[RPBE//rev-vdW-DF2] NH3 adsorbed on Rh(111) precovered with 11.9 F per nm², 1.01 nm² cell (remark: the same calculation in rev-vdW-DF2 missed its lab check on clean surfaces): chemisorption or physisorption energy (negative if bound) = -1.57 eV, weakening of adsorption relative to the clean surface (positive if weaker) = -0.98 eV